Relaxed structures from a DFT study of the etch step (*N)3SiF + H(g) → (*N)2SiF• + *NH (H• breaking the Si-N back bond, from the N side) on amorphous Si3N4 with 4.3 F and 4.3 NH per nm²

They can include metastable forms, forms that only their symmetry keeps from distorting, and reference structures, such as a clean host or a free molecule. Many lattices were held, and may come from another functional. Learned potentials proposed many of the starting structures, and made any amorphous part.

A slab (5 F, 19 H, 41 N and 31 Si atoms, net moment 1 μB), relaxed in r2SCAN+rVV10 with the first 39 atoms held:
96
Lattice="10.7284 0 0 0.5929 10.8538 0 0 0 22.5" pbc="T T F"
H 2.188 4.547 6
H 5.754 2.33 6.18
H 10.494 4.261 6.169
H 3.997 7.335 6.398
H 6.981 8.052 6.418
H 3.483 2.948 6.589
H 6.258 10.457 6.727
H 5.228 4.859 6.786
Si 1.007 4.577 6.898
H 1.956 8.568 7.009
H 10.335 1.802 7.179
N 3.734 6.919 7.282
Si 5.192 1.868 7.478
N 3.711 2.662 7.536
N 8.811 6.255 7.483
H 2.967 10.382 7.474
N 5.474 0.144 7.553
H 8.732 0.884 7.606
H 11.187 8.916 7.608
N 0.959 6.191 7.706
Si 7.428 7.49 7.714
N 8.138 0.096 7.828
Si 4.791 5.75 7.882
Si 2.231 7.385 7.867
N 10.335 8.554 8.019
N 1.193 3.546 8.275
Si 10.277 6.88 8.401
N 3.258 10.443 8.433
Si 10.619 2.415 8.501
N 6.178 6.616 8.522
Si 6.697 0.455 8.707
N 6.376 2.136 8.839
Si 2.889 3.427 8.774
Si 9.291 9.658 8.783
Si 8.696 4.95 8.914
N 7.897 8.588 8.904
N 9.094 3.269 8.985
N 3.942 4.813 9.137
N 2.371 7.853 9.543
N 0.544 1.12 9.538
Si 2.25 0.785 9.62
Si 3.494 9.259 9.635
Si 7.472 3.02 9.847
N 9.816 5.949 9.797
N 7.278 4.741 9.89
N 3.014 2.29 10.05
N 4.989 8.636 10.03
Si 6.651 8.918 10.04
Si 6.454 6.202 10.208
N 7.109 10.526 10.346
N 9.662 10.514 10.324
Si 3.973 5.113 10.821
N 3.432 10.564 10.814
Si 10.55 0.26 10.894
Si 1.99 7.106 11.109
N 7.076 7.585 11.069
N 5.056 6.29 11.248
N 2.38 5.397 11.312
N 7.581 2.367 11.394
Si 10.093 5.763 11.468
Si 8.43 10.343 11.52
Si 3.758 2.428 11.578
N 4.662 3.807 11.629
Si 4.725 7.939 11.638
N 0.987 9.685 11.628
N 0.411 7.083 11.742
N 10.702 4.226 11.978
Si 9.556 2.795 12.071
N 4.737 1.237 12.246
N 3.061 8.011 12.151
N 10.633 1.371 12.254
Si 4.384 10.68 12.271
Si 10.652 8.582 12.436
N 8.977 8.854 12.365
Si 6.468 1.707 12.509
H 5.181 4.053 12.463
Si 1.559 4.41 12.456
N 8.756 6.015 12.517
Si 7.96 7.497 12.492
N 5.301 9.264 12.616
N 2.358 2.761 12.765
N 7.367 0.333 12.923
Si 2.145 9.35 12.872
Si 1.282 1.323 13.271
H 8.652 5.366 13.287
N 2.966 10.815 13.351
H 2.878 2.946 13.635
F 9.032 3.033 13.583
H 5.611 9.131 13.57
F 6.262 2.696 13.758
F 7.069 7.539 13.825
H 8.034 10.714 13.81
F 1.795 5 13.924
N 0.869 8.793 13.888
H 0.957 8.108 14.626
F 0.918 1.798 14.736

A slab (5 F, 19 H, 41 N and 31 Si atoms, net moment 1 μB), relaxed in r2SCAN+rVV10 with the first 39 atoms held:
96
Lattice="10.7284 0 0 0.5929 10.8538 0 0 0 22.5" pbc="T T F"
H 2.188 4.547 6
H 5.754 2.33 6.18
H 10.494 4.261 6.169
H 3.997 7.335 6.398
H 6.981 8.052 6.418
H 3.483 2.948 6.589
H 6.258 10.457 6.727
H 5.228 4.859 6.786
Si 1.007 4.577 6.898
H 1.956 8.568 7.009
H 10.335 1.802 7.179
N 3.734 6.919 7.282
Si 5.192 1.868 7.478
N 3.711 2.662 7.536
N 8.811 6.255 7.483
H 2.967 10.382 7.474
N 5.474 0.144 7.553
H 8.732 0.884 7.606
H 11.187 8.916 7.608
N 0.959 6.191 7.706
Si 7.428 7.49 7.714
N 8.138 0.096 7.828
Si 4.791 5.75 7.882
Si 2.231 7.385 7.867
N 10.335 8.554 8.019
N 1.193 3.546 8.275
Si 10.277 6.88 8.401
N 3.258 10.443 8.433
Si 10.619 2.415 8.501
N 6.178 6.616 8.522
Si 6.697 0.455 8.707
N 6.376 2.136 8.839
Si 2.889 3.427 8.774
Si 9.291 9.658 8.783
Si 8.696 4.95 8.914
N 7.897 8.588 8.904
N 9.094 3.269 8.985
N 3.942 4.813 9.137
N 2.371 7.853 9.543
Si 2.24 0.785 9.644
N 0.546 1.154 9.564
Si 3.523 9.202 9.553
N 9.816 5.99 9.82
Si 7.469 3.021 9.853
N 7.286 4.746 9.889
N 3.057 2.249 10.043
N 5.01 8.637 9.969
Si 6.654 8.939 10.016
Si 6.435 6.186 10.208
N 7.061 10.547 10.335
N 9.59 10.588 10.285
Si 3.958 5.077 10.822
Si 10.442 0.369 10.872
N 3.392 10.462 10.868
Si 1.99 7.043 11.111
N 6.958 7.621 11.113
N 5.036 6.263 11.229
N 2.349 5.357 11.301
N 7.621 2.395 11.414
N 0.937 9.673 11.376
N 4.748 3.772 11.539
Si 10.092 5.781 11.505
Si 8.385 10.394 11.497
Si 4.822 7.928 11.586
Si 3.688 2.482 11.659
N 10.634 4.192 11.929
N 0.438 7.122 11.865
N 3.104 7.982 12.032
Si 9.576 2.685 12.123
Si 2.446 9.548 12.081
N 8.964 8.874 12.234
N 4.729 1.295 12.319
N 10.487 1.171 12.413
H 5.128 4.066 12.436
Si 10.655 8.702 12.395
Si 4.441 10.743 12.445
Si 6.471 1.771 12.532
Si 1.51 4.34 12.461
N 8.731 6.055 12.513
Si 7.956 7.54 12.478
N 5.307 9.275 12.626
N 2.368 2.873 12.683
N 7.325 0.354 12.918
H 8.576 5.383 13.255
N 2.899 10.683 13.307
F 9.023 3.025 13.607
H 5.609 9.057 13.569
Si 0.618 0.254 13.651
H 2.505 2.654 13.665
F 6.3 2.756 13.781
F 7.114 7.629 13.84
N 0.526 9.477 13.843
H 7.955 10.705 13.791
F 1.572 5.044 13.897
H 11.154 9.112 14.784
F 0.554 1.04 15.021

A slab (5 F, 19 H, 41 N and 31 Si atoms, net moment 1 μB), relaxed in r2SCAN+rVV10 with the first 39 atoms held:
96
Lattice="10.7284 0 0 0.5929 10.8538 0 0 0 22.5" pbc="T T F"
H 2.188 4.547 6
H 5.754 2.33 6.18
H 10.494 4.261 6.169
H 3.997 7.335 6.398
H 6.981 8.052 6.418
H 3.483 2.948 6.589
H 6.258 10.457 6.727
H 5.228 4.859 6.786
Si 1.007 4.577 6.898
H 1.956 8.568 7.009
H 10.335 1.802 7.179
N 3.734 6.919 7.282
Si 5.192 1.868 7.478
N 3.711 2.662 7.536
N 8.811 6.255 7.483
H 2.967 10.382 7.474
N 5.474 0.144 7.553
H 8.732 0.884 7.606
H 11.187 8.916 7.608
N 0.959 6.191 7.706
Si 7.428 7.49 7.714
N 8.138 0.096 7.828
Si 4.791 5.75 7.882
Si 2.231 7.385 7.867
N 10.335 8.554 8.019
N 1.193 3.546 8.275
Si 10.277 6.88 8.401
N 3.258 10.443 8.433
Si 10.619 2.415 8.501
N 6.178 6.616 8.522
Si 6.697 0.455 8.707
N 6.376 2.136 8.839
Si 2.889 3.427 8.774
Si 9.291 9.658 8.783
Si 8.696 4.95 8.914
N 7.897 8.588 8.904
N 9.094 3.269 8.985
N 3.942 4.813 9.137
N 2.371 7.853 9.543
Si 2.267 0.799 9.618
N 0.543 1.139 9.56
Si 3.482 9.263 9.637
Si 7.494 3.033 9.815
N 9.793 5.961 9.792
N 7.268 4.739 9.883
N 3.087 2.269 10.002
N 4.98 8.642 10.028
Si 6.64 8.917 10.037
Si 6.419 6.198 10.211
N 7.104 10.531 10.347
N 9.644 10.512 10.312
Si 3.923 5.097 10.828
N 3.424 10.565 10.81
Si 10.525 0.255 10.891
Si 1.954 7.072 11.111
N 7.056 7.579 11.069
N 5.006 6.294 11.237
N 2.295 5.34 11.28
N 7.785 2.448 11.417
Si 10.015 5.753 11.461
Si 8.427 10.327 11.516
Si 3.656 2.457 11.633
N 4.643 3.805 11.645
Si 4.685 7.945 11.635
N 0.96 9.678 11.616
N 11.095 7.055 11.745
N 10.493 4.11 11.829
N 3.025 7.997 12.147
N 4.748 1.268 12.217
Si 9.422 2.743 12.232
N 10.478 1.358 12.252
Si 1.427 4.243 12.342
Si 4.372 10.708 12.266
Si 10.635 8.568 12.439
N 8.953 8.858 12.374
Si 6.465 1.747 12.485
N 8.704 6.022 12.535
Si 7.918 7.51 12.506
N 2.204 2.708 12.563
H 4.984 4.093 12.557
N 5.27 9.273 12.617
N 7.378 0.383 12.888
Si 2.125 9.363 12.86
Si 1.268 1.398 13.209
H 8.633 5.404 13.335
N 2.926 10.843 13.312
H 5.521 9.124 13.587
F 6.311 2.781 13.688
F 8.974 3.044 13.732
F 1.401 4.936 13.782
F 7.029 7.564 13.836
H 8.006 10.77 13.782
N 0.854 8.791 13.879
H 0.954 8.107 14.617
F 0.792 1.781 14.668
H 3.832 2.004 15.028

A slab (5 F, 19 H, 41 N and 31 Si atoms, net moment 1 μB), relaxed in r2SCAN+rVV10 with the first 39 atoms held:
96
Lattice="10.7284 0 0 0.5929 10.8538 0 0 0 22.5" pbc="T T F"
H 2.188 4.547 6
H 5.754 2.33 6.18
H 10.494 4.261 6.169
H 3.997 7.335 6.398
H 6.981 8.052 6.418
H 3.483 2.948 6.589
H 6.258 10.457 6.727
H 5.228 4.859 6.786
Si 1.007 4.577 6.898
H 1.956 8.568 7.009
H 10.335 1.802 7.179
N 3.734 6.919 7.282
Si 5.192 1.868 7.478
N 3.711 2.662 7.536
N 8.811 6.255 7.483
H 2.967 10.382 7.474
N 5.474 0.144 7.553
H 8.732 0.884 7.606
H 11.187 8.916 7.608
N 0.959 6.191 7.706
Si 7.428 7.49 7.714
N 8.138 0.096 7.828
Si 4.791 5.75 7.882
Si 2.231 7.385 7.867
N 10.335 8.554 8.019
N 1.193 3.546 8.275
Si 10.277 6.88 8.401
N 3.258 10.443 8.433
Si 10.619 2.415 8.501
N 6.178 6.616 8.522
Si 6.697 0.455 8.707
N 6.376 2.136 8.839
Si 2.889 3.427 8.774
Si 9.291 9.658 8.783
Si 8.696 4.95 8.914
N 7.897 8.588 8.904
N 9.094 3.269 8.985
N 3.942 4.813 9.137
N 2.371 7.853 9.543
Si 2.229 0.782 9.65
N 0.52 1.146 9.573
Si 3.511 9.206 9.557
N 9.811 5.992 9.822
Si 7.518 3.017 9.889
N 7.27 4.742 9.881
N 4.991 8.628 9.958
Si 6.63 8.934 10
N 3.032 2.25 10.052
Si 6.407 6.175 10.208
N 7.04 10.542 10.325
N 9.568 10.569 10.279
Si 3.919 5.076 10.825
Si 10.423 0.321 10.854
N 3.351 10.451 10.868
Si 1.96 7.049 11.108
N 6.912 7.626 11.122
N 5.005 6.26 11.225
N 2.293 5.357 11.278
N 8.076 2.551 11.439
N 0.899 9.658 11.409
Si 10.051 5.787 11.505
Si 8.351 10.363 11.487
N 4.659 3.782 11.588
Si 4.813 7.929 11.595
Si 3.63 2.462 11.699
N 10.577 4.166 11.913
N 0.407 7.119 11.885
N 3.08 7.978 12.028
Si 2.428 9.54 12.066
N 8.926 8.858 12.224
N 10.421 1.216 12.344
Si 6.498 1.881 12.279
Si 9.565 2.76 12.306
N 4.622 1.309 12.429
Si 1.47 4.345 12.447
Si 10.609 8.697 12.428
H 5.036 4.067 12.488
N 8.695 6.05 12.516
Si 7.916 7.534 12.48
Si 4.391 10.754 12.521
N 5.242 9.277 12.644
N 2.28 2.873 12.689
N 7.238 0.399 12.814
H 8.507 5.374 13.245
N 2.805 10.662 13.311
H 5.879 9.188 13.425
Si 0.545 0.281 13.605
F 6.42 2.863 13.566
H 7.766 0.377 13.679
H 2.417 2.657 13.672
F 9.158 3.008 13.834
F 7.08 7.623 13.842
F 1.479 5.075 13.869
N 11.106 9.554 13.863
H 10.891 9.277 14.814
F 0.467 1.127 14.939

A slab (5 F, 19 H, 41 N and 31 Si atoms, net moment 1 μB), relaxed in r2SCAN+rVV10 with the first 39 atoms held:
96
Lattice="10.7284 0 0 0.5929 10.8538 0 0 0 22.5" pbc="T T F"
H 2.188 4.547 6
H 5.754 2.33 6.18
H 10.494 4.261 6.169
H 3.997 7.335 6.398
H 6.981 8.052 6.418
H 3.483 2.948 6.589
H 6.258 10.457 6.727
H 5.228 4.859 6.786
Si 1.007 4.577 6.898
H 1.956 8.568 7.009
H 10.335 1.802 7.179
N 3.734 6.919 7.282
Si 5.192 1.868 7.478
N 3.711 2.662 7.536
N 8.811 6.255 7.483
H 2.967 10.382 7.474
N 5.474 0.144 7.553
H 8.732 0.884 7.606
H 11.187 8.916 7.608
N 0.959 6.191 7.706
Si 7.428 7.49 7.714
N 8.138 0.096 7.828
Si 4.791 5.75 7.882
Si 2.231 7.385 7.867
N 10.335 8.554 8.019
N 1.193 3.546 8.275
Si 10.277 6.88 8.401
N 3.258 10.443 8.433
Si 10.619 2.415 8.501
N 6.178 6.616 8.522
Si 6.697 0.455 8.707
N 6.376 2.136 8.839
Si 2.889 3.427 8.774
Si 9.291 9.658 8.783
Si 8.696 4.95 8.914
N 7.897 8.588 8.904
N 9.094 3.269 8.985
N 3.942 4.813 9.137
N 2.371 7.853 9.543
Si 2.248 0.786 9.636
N 0.552 1.167 9.583
Si 3.516 9.204 9.555
Si 7.47 3.024 9.847
N 9.811 5.987 9.819
N 7.281 4.746 9.885
N 3.103 2.224 10.01
N 5.003 8.644 9.97
Si 6.649 8.938 10.013
Si 6.425 6.185 10.207
N 7.058 10.547 10.331
N 9.587 10.602 10.291
Si 3.929 5.089 10.823
Si 10.434 0.393 10.894
N 3.379 10.465 10.873
Si 1.969 7.054 11.106
N 6.946 7.621 11.112
N 5.021 6.267 11.22
N 2.314 5.373 11.267
N 7.625 2.422 11.422
N 0.916 9.681 11.398
Si 10.067 5.78 11.507
Si 8.376 10.394 11.494
N 4.66 3.8 11.62
Si 4.811 7.93 11.586
Si 3.652 2.475 11.66
N 10.591 4.186 11.936
N 0.415 7.124 11.858
N 3.089 7.986 12.028
Si 9.538 2.672 12.141
Si 2.436 9.553 12.072
N 8.945 8.877 12.232
N 4.72 1.291 12.3
Si 1.489 4.354 12.433
Si 10.634 8.694 12.4
N 10.52 1.178 12.459
Si 6.456 1.783 12.529
H 5.04 4.089 12.517
N 8.71 6.061 12.517
Si 7.935 7.546 12.481
Si 4.432 10.743 12.466
H 1.55 2.136 12.599
N 2.276 2.852 12.594
N 5.294 9.271 12.636
N 7.325 0.371 12.908
H 8.558 5.395 13.265
N 2.876 10.674 13.316
F 8.993 3.003 13.627
H 5.58 9.043 13.583
Si 0.592 0.194 13.715
F 6.288 2.76 13.78
F 1.577 5.111 13.836
F 7.099 7.635 13.845
H 7.956 10.728 13.785
N 11.21 9.439 13.87
H 11.06 9.077 14.805
F 0.498 0.946 15.098

A slab (5 F, 19 H, 41 N and 31 Si atoms, net moment 1 μB), relaxed in r2SCAN+rVV10 with the first 39 atoms held:
96
Lattice="10.7284 0 0 0.5929 10.8538 0 0 0 22.5" pbc="T T F"
H 2.188 4.547 6
H 5.754 2.33 6.18
H 10.494 4.26 6.169
H 3.997 7.335 6.398
H 6.981 8.052 6.418
H 3.483 2.948 6.589
H 6.258 10.457 6.727
H 5.228 4.858 6.786
Si 1.007 4.578 6.898
H 1.956 8.568 7.009
H 10.335 1.802 7.178
N 3.734 6.919 7.282
Si 5.192 1.868 7.478
N 3.711 2.662 7.536
N 8.811 6.255 7.483
H 2.967 10.382 7.474
N 5.474 0.144 7.553
H 8.732 0.884 7.606
H 11.187 8.916 7.608
N 0.959 6.191 7.706
Si 7.428 7.49 7.714
N 8.138 0.096 7.828
Si 4.791 5.75 7.882
Si 2.231 7.385 7.867
N 10.335 8.554 8.019
N 1.193 3.546 8.276
Si 10.277 6.88 8.401
N 3.258 10.443 8.433
Si 10.619 2.415 8.501
N 6.178 6.616 8.522
Si 6.696 0.455 8.708
N 6.376 2.136 8.84
Si 2.89 3.427 8.774
Si 9.291 9.658 8.783
Si 8.696 4.95 8.914
N 7.897 8.588 8.904
N 9.094 3.269 8.985
N 3.942 4.813 9.137
N 2.371 7.853 9.543
Si 2.264 0.791 9.642
N 0.542 1.165 9.599
Si 3.495 9.258 9.636
Si 7.465 3.053 9.804
N 9.802 5.966 9.792
N 7.267 4.75 9.859
N 3.079 2.269 10.003
N 4.997 8.634 10.018
Si 6.658 8.909 10.046
Si 6.433 6.202 10.205
N 9.667 10.449 10.303
N 7.119 10.528 10.347
Si 3.938 5.085 10.833
N 3.447 10.556 10.827
Si 10.498 0.293 10.904
Si 1.987 7.069 11.133
N 7.11 7.557 11.054
N 5.023 6.287 11.233
N 2.316 5.322 11.333
N 7.693 2.545 11.425
Si 10.063 5.78 11.453
Si 8.446 10.32 11.515
Si 3.698 2.441 11.605
N 4.692 3.788 11.606
Si 4.702 7.931 11.621
N 0.397 7.1 11.746
N 0.987 9.797 11.73
N 10.516 4.116 11.797
N 4.797 1.254 12.168
N 10.178 1.403 12.18
Si 9.317 2.867 12.194
N 3.052 8.023 12.15
Si 4.495 10.655 12.225
Si 1.442 4.165 12.368
N 8.985 8.868 12.411
Si 6.469 1.769 12.485
H 5.02 4.071 12.526
N 8.748 6.019 12.531
Si 7.955 7.506 12.504
Si 10.683 8.608 12.48
N 2.301 2.667 12.619
N 5.406 9.221 12.554
N 7.4 0.407 12.872
Si 2.199 9.418 12.911
H 10.057 0.918 13.066
H 8.733 5.448 13.367
N 3.22 10.72 13.44
H 5.541 9.077 13.551
F 6.283 2.744 13.732
F 8.927 3.163 13.715
F 1.356 4.834 13.82
F 7.074 7.529 13.841
H 7.974 10.77 13.754
Si 2.075 1.468 13.899
N 0.926 8.802 13.92
H 1.045 8.088 14.626
F 3.045 1.918 15.09

A slab (5 F, 19 H, 41 N and 31 Si atoms, net moment 1 μB), relaxed in r2SCAN+rVV10 with the first 39 atoms held:
96
Lattice="10.7284 0 0 0.5929 10.8538 0 0 0 22.5" pbc="T T F"
H 2.188 4.547 6
H 5.754 2.33 6.18
H 10.494 4.261 6.169
H 3.997 7.335 6.398
H 6.981 8.052 6.418
H 3.483 2.948 6.589
H 6.258 10.457 6.727
H 5.228 4.859 6.786
Si 1.007 4.577 6.898
H 1.956 8.568 7.009
H 10.335 1.802 7.179
N 3.734 6.919 7.282
Si 5.192 1.868 7.478
N 3.711 2.662 7.536
N 8.811 6.255 7.483
H 2.967 10.382 7.474
N 5.474 0.144 7.553
H 8.732 0.884 7.606
H 11.187 8.916 7.608
N 0.959 6.191 7.706
Si 7.428 7.49 7.714
N 8.138 0.096 7.828
Si 4.791 5.75 7.882
Si 2.231 7.385 7.867
N 10.335 8.554 8.019
N 1.193 3.546 8.275
Si 10.277 6.88 8.401
N 3.258 10.443 8.433
Si 10.619 2.415 8.501
N 6.178 6.616 8.522
Si 6.697 0.455 8.707
N 6.376 2.136 8.839
Si 2.889 3.427 8.774
Si 9.291 9.658 8.783
Si 8.696 4.95 8.914
N 7.897 8.588 8.904
N 9.094 3.269 8.985
N 3.942 4.813 9.137
N 2.371 7.853 9.543
Si 2.256 0.788 9.642
N 0.537 1.147 9.593
Si 3.484 9.258 9.639
Si 7.468 3.046 9.79
N 9.785 5.977 9.788
N 7.268 4.741 9.859
N 3.076 2.259 10.005
N 4.986 8.626 9.996
Si 6.652 8.907 10.048
Si 6.441 6.193 10.199
N 7.104 10.533 10.346
N 9.654 10.472 10.332
Si 3.909 5.085 10.828
Si 10.479 0.323 10.937
N 3.413 10.549 10.863
N 7.12 7.546 11.039
Si 1.952 7.075 11.087
N 2.267 5.353 11.232
N 5.032 6.259 11.223
N 7.668 2.524 11.407
Si 10.009 5.833 11.457
Si 8.416 10.336 11.535
Si 4.696 7.899 11.587
Si 3.568 2.429 11.665
N 4.544 3.791 11.702
N 11.089 7.149 11.698
N 10.453 4.191 11.824
N 0.987 9.83 11.784
N 3.046 7.962 12.118
N 4.725 1.263 12.207
N 10.235 1.498 12.203
Si 9.266 2.902 12.186
Si 4.516 10.614 12.223
Si 1.389 4.284 12.312
N 8.958 8.896 12.435
Si 6.411 1.785 12.479
N 2.09 2.712 12.543
Si 7.918 7.539 12.52
Si 10.655 8.628 12.49
N 5.471 9.185 12.471
H 4.892 4.087 12.608
N 8.725 6.071 12.561
N 7.322 0.413 12.872
Si 2.199 9.301 12.918
Si 0.905 1.628 13.28
H 8.704 5.464 13.371
H 5.641 9.042 13.462
N 3.327 10.463 13.491
F 6.232 2.766 13.723
F 8.781 3.266 13.662
F 1.42 5.028 13.73
H 7.487 0.041 13.795
F 7.028 7.554 13.854
N 0.923 8.701 13.926
H 1.034 7.899 14.535
H 3.53 10.54 14.479
F 0.403 2.467 14.556

A slab (5 F, 19 H, 41 N and 31 Si atoms, net moment 1 μB), relaxed in r2SCAN+rVV10 with the first 39 atoms held:
96
Lattice="10.7284 0 0 0.5929 10.8538 0 0 0 22.5" pbc="T T F"
H 2.188 4.547 6
H 5.754 2.33 6.18
H 10.494 4.261 6.169
H 3.997 7.335 6.398
H 6.981 8.052 6.418
H 3.483 2.948 6.589
H 6.258 10.457 6.727
H 5.228 4.859 6.786
Si 1.007 4.577 6.898
H 1.956 8.568 7.009
H 10.335 1.802 7.179
N 3.734 6.919 7.282
Si 5.192 1.868 7.478
N 3.711 2.662 7.536
N 8.811 6.255 7.483
H 2.967 10.382 7.474
N 5.474 0.144 7.553
H 8.732 0.884 7.606
H 11.187 8.916 7.608
N 0.959 6.191 7.706
Si 7.428 7.49 7.714
N 8.138 0.096 7.828
Si 4.791 5.75 7.882
Si 2.231 7.385 7.867
N 10.335 8.554 8.019
N 1.193 3.546 8.275
Si 10.277 6.88 8.401
N 3.258 10.443 8.433
Si 10.619 2.415 8.501
N 6.178 6.616 8.522
Si 6.697 0.455 8.707
N 6.376 2.136 8.839
Si 2.889 3.427 8.774
Si 9.291 9.658 8.783
Si 8.696 4.95 8.914
N 7.897 8.588 8.904
N 9.094 3.269 8.985
N 3.942 4.813 9.137
N 2.371 7.853 9.543
Si 2.266 0.804 9.614
N 0.543 1.136 9.568
Si 3.475 9.264 9.64
Si 7.494 3.034 9.812
N 9.792 5.962 9.792
N 7.268 4.74 9.882
N 3.085 2.272 10.004
N 4.977 8.647 10.03
Si 6.64 8.918 10.037
Si 6.419 6.198 10.21
N 7.112 10.532 10.345
N 9.663 10.493 10.319
Si 3.918 5.099 10.826
N 3.427 10.574 10.807
Si 10.543 0.235 10.912
Si 1.947 7.077 11.108
N 7.052 7.579 11.069
N 5.006 6.293 11.233
N 2.289 5.344 11.273
N 7.783 2.451 11.415
Si 10.011 5.758 11.46
Si 8.433 10.323 11.515
Si 3.653 2.461 11.634
N 4.638 3.809 11.645
Si 4.683 7.941 11.635
N 11.09 7.062 11.741
N 0.986 9.682 11.681
N 10.49 4.115 11.826
N 3.024 7.988 12.141
N 4.747 1.271 12.216
Si 9.416 2.75 12.226
N 10.473 1.367 12.254
Si 1.423 4.255 12.337
Si 4.379 10.708 12.251
Si 10.632 8.573 12.444
N 8.947 8.857 12.373
Si 6.466 1.748 12.482
N 8.699 6.023 12.534
Si 7.915 7.511 12.506
N 2.202 2.721 12.567
H 4.982 4.098 12.556
N 5.267 9.274 12.612
N 7.378 0.382 12.883
Si 2.148 9.314 12.985
Si 1.251 1.423 13.205
N 2.329 0.018 13.283
H 8.63 5.404 13.333
H 5.539 9.132 13.577
F 6.309 2.777 13.688
F 8.969 3.052 13.726
F 1.395 4.95 13.777
F 7.022 7.564 13.834
H 8.019 10.778 13.781
N 0.791 8.769 13.92
H 3.155 9.077 14.444
F 0.794 1.778 14.676
H 0.851 8.096 14.672
